Simulation summary

amorphous Ga2O3, O atom (neighbours Ga at 1.84 Å (which has 4 O), Ga at 1.85 Å (4 O), Ga at 2.11 Å (6 O); 3.77 Å from the defect) at an O vacancy (charge +2; the missing O was bonded to 3 Ga; nearest metals Ga at 1.6 Å, Ga at 2.5 Å, Ga at 2.7 Å, Ga at 3.2 Å and Ga at 3.3 Å)
functional: HSE06 ΔSCF on r²SCAN geometries
remark: not checked against measurements; a learned potential made the glass; without the cell's charged background, about 0.2 eV higher per unit of positive charge
O 1s binding energy relative to the average for oxygen in the defect-free film: 0.09 eV

nitrided SiO2 on the polar faces of 4H-SiC, O atom (bonded to 2 Si at 1.59 to 1.60 Å with an angle of 138°; 4.8 Å from the defect's centre; 5.1 Å into the amorphous SiO2 from the interface at the Si face (0001) of 4H-SiC) at an O vacancy (charge 0; 2.3 Å into the amorphous SiO2 from the interface at the C face (000-1) of 4H-SiC) in a stack
functional: PBEsol ΔSCF on HSE06 geometries
remark: atoms' shifts narrowly missed their lab check; one small model of the interface
O 1s core-level shift with respect to the mean binding energy in the interior of a-SiO₂ without the defect: -0.20 eV
initial-state contribution to the O 1s core-level shift relative to the mean line position inside defect-free amorphous SiO₂: -0.23 eV
screening contribution to the O 1s binding-energy shift with respect to the average inside the a-SiO₂ without the defect: 0.03 eV

a-HfO₂ functionalized with OH at 6.7 groups/nm², O atom (in C4H10O3P; bonded to P, and to Hf of the surface) of reacted BuPO3H2 (split into C4H10O3P (on Hf) and H (on O)), coverage 0.42 per nm²
functional: r²SCAN ΔSCF on r²SCAN+rVV10 geometries
remark: not checked against measurements; one small patch, and a learned potential made the glass; other products may be lower
core-level O 1s binding-energy shift (relative to O bonded to P in gaseous BuPO3H2): -0.95 eV
initial-state part of the O 1s shift (relative to O bonded to P in gaseous BuPO3H2): 0.53 eV
final-state (screening) part of the O 1s shift (relative to O bonded to P in gaseous BuPO3H2): -1.48 eV

hexagonal La2O3 in P-3m1, Al on La's site next to a vacancy of O, charge +2, on the O site with 6 La at 2.73 Å and the O site with 4 La at 2.37 to 2.45 Å, atom: O with 1 Al at 1.80 Å and 3 La at 2.45 to 3.00 Å, 1.8 Å from the defect
functional: r²SCAN ΔSCF
remark: such values missed their lab check
O 1s core-level shift relative to the same site in the perfect crystal: 0.53 eV
O 1s binding energy minus its site-averaged value in the defect-free lattice: 0.66 eV
initial-state contribution to the O 1s core-level shift relative to the same site in the perfect crystal: 0.27 eV
final-state relaxation contribution to the O 1s BE shift from the perfect-lattice value at the same site: 0.26 eV